Calculated properties

[r2SCAN+rVV10] film of C2/m Ga4GeO8 (20-1) on R-3 CaPtF6 (12-32), coincidence cell 2: W_sep = 0.645 J m⁻², shortest interatomic distance across the interface = 2.06 Å, interface dipole Δ = 1.17 eV
[r2SCAN+rVV10] Pm-3m KMgF3(100) on P63/mmc CuAlO2(10-10): W_sep = 0.673 J m⁻², shortest interatomic distance across the interface = 1.92 Å, interface dipole Δ = -1.33 eV
[r2SCAN+rVV10] film of R-3m TlErS2 (0001) on Fm-3m CaF2 (111): W_sep = 0.186 J m⁻², shortest interatomic distance across the interface = 3.31 Å, interface dipole Δ = 0.110 eV
[r2SCAN+rVV10] F-43m AlAs(100) on F-43m BN(100), fit 2: W_sep = 2.74 J m⁻², shortest interatomic distance across the interface = 1.81 Å, interface dipole Δ = -1.32 eV
[r2SCAN+rVV10] film of P63/mmc Zr (10-10) on Cmcm HfTe5 (010): W_sep = 2.24 J m⁻², shortest interatomic distance across the interface = 2.83 Å, CPD = -0.674 eV
[r2SCAN+rVV10] film of P-3m1 SnS2 (0001) on P-3m1 Ba5Ta4O15 (0001): W_sep = 0.279 J m⁻², shortest interatomic distance across the interface = 3.27 Å, interface dipole Δ = 0.458 eV
[r2SCAN+rVV10] film of Fm-3m NaF (100) on P42/mnm MgTa2O6 (100): W_sep = 0.505 J m⁻², shortest interatomic distance across the interface = 2.01 Å, interface dipole Δ = -2.42 eV
[r2SCAN+rVV10] film of Fm-3m ScS (100) on Pm-3m TmIn3 (110), coincidence cell 2: W_sep = 1.20 J m⁻², shortest interatomic distance across the interface = 2.67 Å, CPD = -0.744 eV
[r2SCAN+rVV10] film of P63mc CdBr2 (0001) [4H polytype] on R3c Ag3AsSe3 (11-20): W_sep = 0.193 J m⁻², shortest interatomic distance across the interface = 3.36 Å, interface dipole Δ = -0.161 eV
[r2SCAN+rVV10] film of F-43m AlP (110) on P21/m HfSe3 (001): W_sep = 0.349 J m⁻², shortest interatomic distance across the interface = 3.11 Å, interface dipole Δ = 0.817 eV
[r2SCAN+rVV10] Ia-3 La2O3(110) on P-62m CaP(10-10): W_sep = 1.37 J m⁻², shortest interatomic distance across the interface = 2.16 Å, interface dipole Δ = -1.02 eV
[r2SCAN+rVV10] film of Fm-3m NaBr (100) on Pnma Sr2Si (001): W_sep = 0.456 J m⁻², shortest interatomic distance across the interface = 3.02 Å, interface dipole Δ = -0.204 eV
[r2SCAN+rVV10] film of R-3m Y2C (0001) on P63/mmc Ti2AlC (0001), coincidence cell 2: W_sep = 2.87 J m⁻², shortest interatomic distance across the interface = 3.11 Å, CPD = -0.880 eV
[r2SCAN+rVV10] film of I41/amd ZrSiO4 (100) on P63/m Ba4Ta2O9 (10-12): W_sep = 0.963 J m⁻², shortest interatomic distance across the interface = 2.08 Å, interface dipole Δ = 2.47 eV
[r2SCAN+rVV10] Pnma LaRhO3(100) on Pm-3m LaAlO3(110): W_sep = 3.58 J m⁻², shortest interatomic distance across the interface = 1.93 Å, interface dipole Δ = -0.598 eV
[r2SCAN+rVV10] film of P-3m1 Mg3Sb2 (10-11) on P3121 B2O3 (01-11): W_sep = 0.515 J m⁻², shortest interatomic distance across the interface = 2.02 Å, interface dipole Δ = 0.130 eV
[r2SCAN+rVV10] film of P-3m1 Sc2C (0001) on Fddd TiSi2 (111): W_sep = 2.91 J m⁻², shortest interatomic distance across the interface = 2.67 Å, CPD = -0.365 eV
[r2SCAN+rVV10] film of Pnma Ca2Si (001) on I-42d CaGeN2 (110): W_sep = 1.41 J m⁻², shortest interatomic distance across the interface = 1.83 Å, interface dipole Δ = -0.595 eV
[r2SCAN+rVV10] film of Fm-3m NaF (100) on Fm-3m SrO (100): W_sep = 0.329 J m⁻², shortest interatomic distance across the interface = 2.50 Å, interface dipole Δ = -0.358 eV
[r2SCAN+rVV10] film of Fm-3m CaO (100) on R-3m RbTmO2 (0001): W_sep = 0.164 J m⁻², shortest interatomic distance across the interface = 3.58 Å, interface dipole Δ = 0.198 eV
[r2SCAN+rVV10] R-3c Cr2O3(0001) on R-3c Al2O3(0001): W_sep = 4.31 J m⁻², shortest interatomic distance across the interface = 1.96 Å, interface dipole Δ = -0.478 eV
[r2SCAN+rVV10] film of Im-3m Mo (110) on Pnma PtSi (011): W_sep = 3.68 J m⁻², shortest interatomic distance across the interface = 2.40 Å, CPD = -0.372 eV
[r2SCAN+rVV10] film of Fm-3m Pt (111) on P3121 Te (10-10) (remark: this method failed a lab check: work of separation): W_sep = 2.01 J m⁻²
[r2SCAN+rVV10] film of P4/nmm SnO (001) on P42/nmc ZrO2 (100): W_sep = 0.439 J m⁻², shortest interatomic distance across the interface = 3.20 Å, interface dipole Δ = 0.00301 eV
[r2SCAN+rVV10] film of P63/mmc Cr2AlC (0001) on P63mc AlN (11-20) (remark: this method failed a lab check: work of separation): W_sep = 2.93 J m⁻²
[r2SCAN+rVV10] film of P42/nmc HfO2 (100) on F-43m GaN (110): W_sep = 1.93 J m⁻², shortest interatomic distance across the interface = 1.87 Å, interface dipole Δ = -0.928 eV
[r2SCAN+rVV10] film of Pnma Co2Si (100) on F-43m BN (100) (remark: this method failed a lab check: work of separation): W_sep = 4.53 J m⁻²
[r2SCAN+rVV10] film of Fm-3m PtIn2 (110) on R-3 TiNb3O6 (10-11) (remark: this method failed a lab check: work of separation): W_sep = 0.939 J m⁻²
[r2SCAN+rVV10] film of Fm-3m NaF (100) on I4/mmm K2MgH4 (001): W_sep = 0.222 J m⁻², shortest interatomic distance across the interface = 2.48 Å, interface dipole Δ = -0.0724 eV
[r2SCAN+rVV10] Pnma CoB(001) on P42/mnm TiO2(110) (remark: this method failed a lab check: work of separation): W_sep = 1.29 J m⁻²
[r2SCAN+rVV10] film of Fm-3m KCl (100) on Fm-3m CaTe (100), coincidence cell 2: W_sep = 0.215 J m⁻², shortest interatomic distance across the interface = 3.05 Å, interface dipole Δ = -0.676 eV
[r2SCAN+rVV10] P-3m1 Pr2O3(0001) on Cmcm Ta3N5(001): W_sep = 2.26 J m⁻², shortest interatomic distance across the interface = 1.89 Å, interface dipole Δ = 0.0697 eV